DFT results

Within HSE06, hafnium on the silicon site adjacent to an oxygen-site vacancy in low quartz (silicon(IV) oxide) (remark: Hf_Si–v_O(+2) may not be converged) is found to have a metastable E(+2/+1) - E$_{VBM}$ of 3.93 eV and a metastable E$_{CBM}$ - E(+2/+1) of 3.85 eV. Oxygen on the nitrogen site adjacent to an interstitial hydrogen atom in beta-trisilicon tetranitride was studied in HSE06, where its metastable E(+2/+1) - E$_{VBM}$ equals 4.07 eV, its metastable E$_{CBM}$ - E(+2/+1) equals 1.70 eV, its metastable E(−1/−2) - E$_{VBM}$ equals 4.73 eV, its metastable E$_{CBM}$ - E(−1/−2) equals 1.04 eV, its metastable E(−2/−3) - E$_{VBM}$ equals 5.59 eV and its metastable E$_{CBM}$ - E(−2/−3) equals 0.19 eV. C on Al's site next to Zn on Al's site in alpha-Al2O3 (R-3c) was studied in HSE06 (remark: C_Al–Zn_Al(-6) has rearranged away from the named sites; the host may rearrange around C_Al–Zn_Al(-6); C_Al–Zn_Al(-6) may not be converged), where its metastable E(−5/−6) - E$_{VBM}$ equals 6.21 eV and its metastable E$_{CBM}$ - E(−5/−6) equals 1.90 eV. An interstitial nitrogen atom adjacent to an interstitial nitrogen atom in 4H-carborundum was studied in HSE06 (remark: the host may rearrange around N_i–N_i(+2)), where its metastable E(+2/+1) - E$_{VBM}$ equals 2.06 eV and its metastable E$_{CBM}$ - E(+2/+1) equals 1.08 eV.